[HSE06 on r2SCAN geometries] amorphous InGaZnO4 with a low mass density of 4.75 g cm⁻³, In atom (bonded to 4 O; 3.31 Å from the defect) at interstitial H (charge -1; as H on metal; nearest metals In at 1.8 Å, Ga at 2.7 Å, Zn at 2.8 Å, Ga at 3.1 Å and In at 3.3 Å) (remark: such values missed their lab check, which had only other elements; a learned potential made the glass; usually not the lowest form at this charge): quadrupole coupling C_Q of ¹¹⁵In = 236 MHz